Computed values

According to LDA, a (100)-oriented B11 TiAg surface (10.2 Å thick film) (remark: doubtful: it includes the strain energy of another functional's geometry) has an E_surf of 1.99 J/m^2. According to PBE+D3(BJ), a (11-20) slab of CsICl2 (cesium dichloroiodide) in R-3m (15.0 Å thick film) has an E_vac − E_CBM of 3.64 eV. According to PET-OMAD-S (machine-learned potential), Pb4Sn4S4TeSe3 in I4/mmm has a formation energy of -0.45 eV per atom. At the PET-OMat-S (machine-learned potential) level, TaNbN2 in Imm2 (remark: without LO-TO splitting) shows a top zone-centre optical mode of 586 cm⁻¹. According to MACE-MPA-0+D3(BJ) (machine-learned potential), Hf3S4Se2 in Cm has a min. optical phonon freq. at Γ (imag. as negative) of 47.00 cm⁻¹. According to LDA, ZrTiS4 in P-3m1 has a calculated electronic gap between occupied and empty levels of 0.196 eV. At the HSE level, a (101) slab of cooperite (platinum(II) sulfide) (12.1 Å thick film) shows an E_vac − E_CBM of 4.71 eV. At the GGA-PBE level, the point defect Br_Te (next to 2 Bi and 1 Sb) in a sheet of BiSbSeTe2 (on 1 of 8 sublattice sites) (remark: doubtful) shows a workfunction of 4.25 eV. At the HSE06@PBE level, a (100) slab of HfO2 (hafnium oxide) (around 12 Å in thickness) shows an E_vac − E_CBM of 2.99 eV. At the PBE+D3(BJ) level, HfSnS2Se2 in Pm shows a volume per atom of 23.9 A^3/atom. According to PET-OMAD-S (machine-learned potential), Pb2SSe in P4/nmm has a formation energy of -0.53 eV per atom. According to PBE+D3(BJ), a nanosheet of ScInSe3 in P3m1 (1 monolayer) has a calculated lowest direct bandgap of 0.814 eV. At the GGA-PBEsol level, a (110)-oriented zinc blende aluminum nitride surface (6.2 Å thick film) shows an E_vac − E_CBM of 3.33 eV. As measured, AlN (wurtzite, P63mc) has an electron affinity of 1.9 eV (298 K). According to GGA-PBE, vanadium at the Mo position in Na2MoO4 (sodium molybdate) in I41/amd (on 1 of 4 sublattice sites) has a net spin magnetisation per cell of 1 μ_B and a largest on-site spin moment of 0.210 μ_B. According to GGA-PBE, the point defect Ga_Si in willemite-II silicon nitride (on 1 of 12 sublattice sites) has a lattice parameter a of 6.536 Å, a ⟨d⟩ from the doped site to its 4 NNs of 1.919 Å and a volumetric strain based on volume per atom of 2.240 %. According to SevenNet-l3i5 (machine-learned potential), Ge3Si3N8 in P31c has a compression modulus of 182 GPa. At the GGA-PBE level, Hf3ZrAl12 in Amm2 shows a N(E) within ~0.4 eV of E_F of 0.299 states/eV per atom and an enthalpy of mixing ΔH_mix from the Fmmm end members ZrAl3 and HfAl3 of -0.044 meV per atom. According to RPBE+SOC, the (010) surface of TiPtSi2 in Pmn21 (11.2 Å film) has a N(E) within ~0.2 eV of E_F of 0.727 states/eV per atom. According to GGA-PBEsol, a (110) slab of TaTe4 (tantalum tetratelluride) in P4/mcc (9.2 Å thick film) has a workfunction of 4.12 eV. At the PET-OMat-S (machine-learned potential) level, Zn substituting for Ag in Zr3Ag in P4/mmm (under -1% of biaxial strain in the (001) plane, 1 in 8) shows a substitution energy E_sub of -0.65 eV. According to PBE+D3(BJ), MoSTe in P-3m1 has a lattice parameter a of 3.311 Å and a c-axis lattice parameter of 25.83 Å. At the LDA level, ZrMoTeO8 in P3m1 (remark: doubtful: it includes the strain energy of another functional's geometry) shows a formation energy of -2.08 eV per atom. At the LDA level, the point defect v_Zr⁰ in beta-zirconium nitride chloride (supercell of 24 atoms) shows a net spin magnetisation per cell of 2 μ_B and a largest on-site spin moment of 0.499 μ_B. At the PET-OMat-S (machine-learned potential) level, AgCuIn4 in Cmme (remark: doubtful: it relaxed to a cell whose proportions differ from the given one's by over 8%) shows a volume per atom of 21.9 A^3/atom.